With PBE+D3(BJ), we obtain for a two-dimensional (2D) nanosheet of LuTaS2Se2 (Pm) (layer count 1) a cleavage energy of 0.44 J m-2. With rev-vdW-DF2, we obtain for a two-dimensional (2D) nanosheet of Fe2PCl (P4mm) (thickness of 2 layers) a cleavage energy of 0.44 J m-2. Calculations on a two-dimensional (2D) nanosheet of HfZrSe2Te2 (Pm) (layer count 1) with PBE+D3(BJ) yield a cleavage energy of 0.47 J m-2. With r2SCAN+D3(BJ), we obtain for a two-dimensional (2D) nanosheet of scandium chloride ScCl3 (R-3) (layer count 1) a cleavage energy of 0.18 J m-2. With PET-OMat-S+D3(BJ) (machine-learned potential), we obtain for a two-dimensional (2D) nanosheet of WSeTe (P-3m1) (thickness of 3 layers) a cleavage energy of 0.59 J m-2. Calculations on a sheet of GeTiO3 (R-3) (2 layers) with DFT (LDA) yield a cleavage energy of 0.21 J m-2. With PBE+D3(BJ), we obtain for a sheet of TaSnSe4 (P2/m) (2 layers) a cleavage energy of 0.46 J m-2. With rev-vdW-DF2, we obtain for a two-dimensional (2D) nanosheet of SrBiS2F (P4/nmm) (layer count 1) a cleavage energy of 0.56 J m-2.